First-principles data

HSE03 run on Si3Ge2Sn in P3m1, (11-20) slab, H-capped slab of thickness 8.1 Å finished: theoretical minimum vertical band gap = 1.620 eV
DFT-LDA run on YAgTe2 in P-421m, (100) slab, 3.5 Å thick finished: theoretical minimum vertical band gap = 0.784 eV